Calculated properties

Calculations on Nb$_2$SeSBr$_2$ (Imm2) with r2SCAN shifted to the HSE06 gap yield a calculated offset of the absorption onset above the band gap of 0.01 eV, a direct-transition absorption onset at α = 10 × 10⁴ cm⁻¹ of 1.35 eV and a η$_{max}$ of an ideal 0.5 μm thick solar cell (direct transitions only) of 26.7 %.